| crystal | symmetry | case | functional | remark | surface energy [J/m^2] |
|---|---|---|---|---|---|
| Ba3NF3 | No. 11 | (010) face, 4.0 Å thick film | LDA | doubtful: it includes the strain energy of another functional's geometry | 0.6 |
| LaSO | No. 64 | (110) face, 8.0 Å thick film | PBEsol | - | 1.0 |
| WO2 | No. 225 | (110) face, 6.9 Å thick film | PBEsol | - | 1.0 |
| TlF | No. 59 | (010) face, 17.8 Å thick film | MS1 | doubtful: it includes the strain energy of another functional's geometry | 0.1 |
| Na2ThF6 | No. 150 | (10-10) face, 15.6 Å thick film | PET-MAD-S 1.6+D3(BJ) (machine-learned potential) | - | 0.5 |
| RbIrTe2 | No. 166 | (11-20) face, 6.2 Å thick film | PBEsol | - | 0.6 |
| Hg5S2Te3 | No. 119 | (100) face, 8.9 Å thick film | HSEsol | doubtful: it includes the strain energy of another functional's geometry | 0.2 |
| MgCdZn2Se4 | Cm | (010) surface, 8.2 Å film | LDA | doubtful: it includes the strain energy of another functional's geometry | 0.5 |
| TiPdAl | No. 194 | (10-10) face, 3.8 Å thick film | HSE06 | doubtful: it includes the strain energy of another functional's geometry | 2.0 |
| cubic Mg2Si | - | (111) face, 14.6 Å thick film | PBEsol | - | 0.7 |
| V4AuCuC2 | No. 187 | (11-20) face, 4.3 Å thick film | PET-OMAD-S (machine-learned potential) | - | 2.7 |
| BaPbCl4 | P4/mmm | (101) surface, 12.2 Å film | rSCAN | doubtful: it includes the strain energy of another functional's geometry | 0.2 |
| PuSb | No. 225 | (001) face, 6.2 Å thick film | PBEsol | - | 0.7 |
| SrCo2PAs | I4mm | (100) surface, 3.8 Å film | PBEsol+SOC | - | 1.3 |
| Mg6Si2N | No. 225 | (111) face, 19.5 Å thick film | BEEF-vdW | - | 0.8 |
| Hg3STe2 | No. 44 | (010) face, 13.4 Å thick film | LDA | doubtful: it includes the strain energy of another functional's geometry | 0.3 |
| MnRhNiGa | F-43m | (110) surface, 6.2 Å film | PBEsol | - | 1.9 |
| InGaSb2 | No. 26 | (110) face, 7.7 Å thick film | r2SCAN | - | 0.4 |
| MgLaCu | No. 189 | (10-10) face, 6.6 Å thick film | r2SCAN | - | 1.1 |
| VRh3Ga2 | No. 123 | (110) face, 6.0 Å thick film | r2SCAN+SOC | doubtful: it includes the strain energy of another functional's geometry | 1.9 |
| Au5Cu4 | No. 139 | (001) face, 5.5 Å thick film | PBEsol | - | 1.4 |
| CoNi3Al3 | No. 44 | (100) face, 6.6 Å thick film | HSE06 | doubtful: it includes the strain energy of another functional's geometry | 1.8 |
| Ta2Rh3 | No. 43 | (010) face, 6.6 Å thick film | PBEsol | - | 3.0 |
| TlSbO4 | No. 65 | (100) face, 10.3 Å thick film | PET-MAD-S 1.6 (machine-learned potential) | - | 1.9 |